Simulation summary

1. NbC (space group Fm-3m, no. 225), one F atom captured by the Nb monovacancy: DFT (r2SCAN) (remark: not checked against measurements) log10 of the vacancy concentration per host atom required to trap 50% of the F at 100 °C -47.8, log10 of the vacancy concentration per host atom required to trap 50% of the F at 400 °C -26.6, log10 of the vacancy concentration per host atom required to trap 50% of the F at 800 °C -16.8
2. Ni2Al3 (space group P-3m1), F trapped at a vacancy of Ni: PBEsol on rescaled r2SCAN geometries (remark: not checked against measurements) log10 of the vacancy concentration per host atom required to trap 50% of the F at 100 °C -13.2, log10 of the vacancy concentration per host atom required to trap 50% of the F at 400 °C -7.5, log10 of the vacancy concentration per host atom required to trap 50% of the F at 800 °C -4.8